HSE predicts that the Zr_In defect in zinc-blende indium(III) antimonide (1 in 16) (remark: doubtful: it includes the strain energy of another functional's geometry) has a substitutional energy of 1.02 eV.
GGA-PBEsol gives the Zn_Mg defect in AgMg₂Ca₃ (space group P4/mmm) (1 in 8) a substitutional energy of -0.09 eV.
PET-OMat-S+D3(BJ) (machine-learned potential) predicts that the neutral V_P defect (site 2 of 8) in AlGa₄In₃P₈ (space group Pm) (32-atom cell, from the pure elements) has an E_f of 3.57 eV.
HSE predicts that the (10-11) surface of Cu2Sb3 (space group R-3c) (14.0 Å film) (remark: doubtful: it includes the strain energy of another functional's geometry) has a surface formation energy of 0.48 J/m².